With HSE06, we obtain for As on Si's site near the interface of SiO2 on Si0.75Ge0.25(001) strained to Si (at a depth of 3.5 Å in the Si0.75Ge0.25 from interface 1) (remark: one site in one model; shallow levels aren't counted) a stable charge across the gap of Si0.75Ge0.25 of 1 e.